trigonal MoTiSi₂C₄ [P3m1] | PET-OMat-S (machine-learned potential) | enthalpy of formation 0.01 eV/atom
rhombohedral InCa₂SbO₆ [R3] | DFT-PBEsol | enthalpy of formation -2.29 eV/atom